[PBEsol] monoclinic indium titanium fluoride (In2TiF6) (#12): formation energy from the elements = -2.65 eV/atom
[LDA] HfS (I41md) (remark: doubtful: it includes the strain energy of another functional's geometry): formation energy from the elements = -1.84 eV/atom
[BEEF-vdW] orthorhombic V-Rh compound V3Rh5 (#38) (remark: doubtful: it includes the strain energy of another functional's geometry): formation energy from the elements = -0.34 eV/atom
[SCAN] tetragonal ordered Cd0.5Zn0.5GeAs2 (#82) (remark: doubtful: it includes the strain energy of another functional's geometry): formation energy from the elements = -0.15 eV/atom
[LDA+SOC] PdPt3Se8 (R-3) (remark: doubtful: it includes the strain energy of another functional's geometry): formation energy from the elements = -0.26 eV/atom
[r2SCAN] hexagonal ordered K2Mg0.5Cd0.5Sn (#187): formation energy from the elements = -0.24 eV/atom
[r2SCAN] tetragonal Zr-Bi compound Zr8Bi (#139): formation energy from the elements = -0.12 eV/atom
[HSE06] tetragonal Sc-Zr-In compound Sc2ZrIn (#139) (remark: doubtful: it includes the strain energy of another functional's geometry): formation energy from the elements = -0.24 eV/atom